{"formula": "Ti5Si3", "sg": "#193", "case": "He bound to the Si vacancy, nearest neighbors of He: 2 Ti", "xc": "r²SCAN", "Bader charge of He [e]": -0.17, "Bader volume of He [Å³]": 5.8}
{"formula": "bare α-Al2O3(0001)", "case": "etch step *AlBr + *O + HBr(g) → *AlBr-Br + *O-H (HBr splitting its H-Br bond; once the site has reacted with 1 HBr), 1.37 nm² cell", "xc": "r²SCAN+rVV10", "highest occupied level of the slab (before the step, relative to vacuum) [eV]": -6.95, "lowest unoccupied level of the slab (before the step, relative to vacuum) [eV]": -1.95}